DFT results

formula	space group	case	functional	calculated E_gap [eV]
AlGaN₂	P4/mmm	-2% biaxial strain in the (100) plane	hybrid DFT (HSE06)	2.80
CsScGeBr6	P312	at 4 GPa	AM05	2.18
PtV₂	Fmmm	-	HISS	0.00
Rb3ScAl2Sb3H3	R3	-	r2SCAN0	3.21
LaLuNb2S8	I-4	-	PBEsol+DMFT	1.14
HfMgN₂	I4₁/amd	-	hybrid DFT (HSE06)	1.80
Ga₂Sc	P2₁/m	-	MS-PBEl	0.00
Al₂ScN₃	P6̄m2	-1.5% uniaxial strain along [1-100]	hybrid DFT (HSE06)	3.70